{"compound": "Σ11(332) grain boundary in Cu with S in hole 1 and C in hole 3 and its roomy atom taken out and S for its tight atom", "method": "r2SCAN", "segregation energy per defect [eV]": -0.462, "boundary energy [J/m²]": 0.428, "excess volume [Å]": 1.47, "specific resistance [fΩ m²]": 1.115}
{"compound": "Σ9(221) grain boundary in Co with P at interstitial site 1 and F at the tight substitutional site in a 2-fold supercell", "method": "r²SCAN (our DFT code)", "specific resistance [fΩ m²]": 0.985}
{"compound": "Cu Σ19(331) grain boundary", "method": "r²SCAN (our DFT code, on a learned potential's structure, mesh ang: 22)", "boundary energy [J/m²]": 0.907}
{"compound": "B for Si in plane 1 (site 3, with 3 Ti and 3 Si as neighbours) at a contact of amorphous Ti0.50Si0.50 on Si, sample 23", "method": "HSE06 with spin–orbit coupling", "segregation energy from the bulk [eV]": -0.72, "shift of the electron barrier [eV]": 0.112}
{"compound": "C_Si at the a-Ti₀.₅₀Si₀.₅₀/Si contact (plane 4, site 2, 4 Si neighbours, sample 26)", "method": "HSE06 with spin–orbit coupling", "segregation energy from the bulk [eV]": -0.07, "shift of the electron barrier [eV]": 0.031}
{"compound": "Σ11(332) grain boundary in molybdenum with sulfur occupying interstitial position 2", "method": "r²SCAN (our DFT code, on a learned potential's structure, grain ang: 16, mesh ang: 45, relaxed ang: 11)", "segregation energy per defect [eV]": -2.45}
{"compound": "As substituting for Ge in plane 4 (site 6, 2 Ge and 2 Si neighbors) at the a-Ti₀.₅₀(Si,Ge)0.50/Si₀.₅Ge₀.₅ interface, wide sample 6", "method": "r2SCAN", "volume added by the dopant [Å³]": 2.79, "energy left once the dopant is taken out [eV]": 0.00068, "volume change left once the dopant is taken out, in size [Å³]": 0.26}
{"compound": "phosphorus jump along Si(IV)-O-Si(IV) in amorphous SiO₂ model A (across bridge 28, Si-O-Si bond angle of 140°)", "method": "HSE06 (CP2K, on relaxed structures, mesh: 1)", "energy change in the hop [eV]": 0.210}
{"compound": "substitutional Ga on Si site 1 (3 Ge and 1 Si neighbors) in layer 3 of the a-Ti₀.₅₀(Si,Ge)0.50/Si₀.₅Ge₀.₅ interface (sample 4)", "method": "HSE06 (VASP, unrelaxed, k points: 2)", "segregation energy from the bulk [eV]": -0.76, "shift of the electron barrier [eV]": 0.428}
{"compound": "Si diffusion via the O–Si⁴⁺–O path at the -0.1%-strained SiO₂/Si(110) interface (model A, hop around site 12, ∠Si–O–Si = 131° and 129°)", "method": "HSE06 (VASP, on a learned potential's structure, mesh: 2)", "formation energy relative to the atom in crystalline Si [eV]": 3.90}
{"compound": "Al_Si at the a-Ti₀.₅₀Si₀.₅₀/Si contact (plane 5, site 2, 4 Si neighbours, sample 1)", "method": "HSE06 with spin–orbit coupling", "segregation energy from the bulk [eV]": -0.79, "shift of the electron barrier [eV]": 0.869}
{"compound": "Σ3(112) Cu grain boundary co-doped with S at interstitial position 1 and O on the small-volume Cu site", "method": "PET-MAD (a learned potential)", "segregation energy per defect [eV]": -0.48, "excess volume [Å]": 1.55}
{"compound": "substitutional P on Si site 2 (2 Ge and 2 Si neighbors) in layer 2 of the a-Ti₀.₅₀(Si,Ge)0.50/Si₀.₅Ge₀.₅ interface (sample 12)", "method": "r²SCAN (our DFT code, on VASP's structure)", "segregation energy from the bulk [eV]": -0.51, "shift of the electron barrier [eV]": -0.602}
{"compound": "Ir Σ5(310) GB with two C interstitials (sites 1 and 2)", "method": "LDA (CP2K, on a learned potential's structure)", "specific resistance [fΩ m²]": 1.087}
{"compound": "P-doped Σ5(210) GB of Rh with the dopant at interstitial site 1 and the large-volume Rh site vacant", "method": "r2SCAN", "segregation energy per defect [eV]": -1.47, "excess volume [Å]": 1.63, "specific resistance [fΩ m²]": 0.752}
{"compound": "O2 on a monolayer of Pd on Au(111), with oxygen at 1/4 ML", "method": "the mean of r²SCAN and BEEF-vdW", "O2 dissociation barrier [eV]": 0.57, "O2 dissociative adsorption energy [eV]": -1.66, "work function before O2 arrives [eV]": 5.76}